Simulation summary

AgIn5Te8 (P-42m), As substituting for Te (next to 3 In), 1 in 16
functional: DFT-r2SCAN
substitutional energy: 0.82 eV

SSe<sub>2</sub>Zn<sub>3</sub> (010) (No. 9), 11.8 Å film
functional: DFT-PBEsol
CBM depth below vacuum: 3.88 eV